Simulation summary

With scalar-relativistic LDA, we obtain for the B + Rb system (two neutral atoms in free space) (lowest electronic state found, relative to the separate atoms) (remark: not checked against measurements) an interaction energy (1.5 Å apart) of 5.261 eV, an interaction energy (1.6 Å apart) of 3.463 eV, an interaction energy (1.8 Å apart) of 1.215 eV, an interaction energy (2 Å apart) of -0.041 eV, an interaction energy (2.2 Å apart) of -0.717 eV and an interaction energy (2.4 Å apart) of -1.019 eV.